Simulation summary

BeIr2Ho2 (C2/c, No. 15) by r2SCAN meta-GGA → density 12.92 g/cm³, energy above competing phases -1 meV/atom, states at Fermi level 0.37 per eV per atom